Q: What does DFT-LDA give for LiAgPbN2 (P-4m2)?
A: The bulk modulus K is 95 GPa.

Task: estimate the MACE-MPA-0 (machine-learned potential) result for MgGaB4 (Immm).
Answer: bulk modulus K 172 GPa

Task: estimate the SevenNet-0 (machine-learned potential) result for CdRhCo2C (P4/mmm).
Answer: bulk modulus K 185 GPa

Q: What does HSE06 hybrid DFT give for VCr7 (I4/mmm) (at 6 GPa)?
A: The bulk modulus K is 311 GPa.

Q: What does PET-OMat-S (machine-learned potential) give for Mg4Au3In (P4/mmm)?
A: The bulk modulus K is 69 GPa.

Task: estimate the PET-OMat-S (machine-learned potential) result for CrTiSiC3 (P3m1) (on the lattice of WTiSiC3).
Answer: bulk modulus K 138 GPa

Q: What does MACE-MPA-0 (machine-learned potential) give for Co2PtCu4Al3 (P3m1)?
A: The bulk modulus K is 120 GPa.

Task: estimate the DFT (PBEsol) result for CaLaGaGe (Amm2).
Answer: bulk modulus K 56 GPa

Task: estimate the DFT (PBEsol) result for InAl5PSb5 (P3m1).
Answer: bulk modulus K 54 GPa

Task: estimate the PET-OMat-S (machine-learned potential) result for ordered Hg0.25Zn0.75Se (P-4m2).
Answer: bulk modulus K 52 GPa

Q: What does HSE06 hybrid DFT give for Ca6Sc2O (Fm-3m)?
A: The bulk modulus K is 30 GPa.

Q: What does HSE06 hybrid DFT give for La2TiZnAs2O2 (P-4m2)?
A: The bulk modulus K is 82 GPa.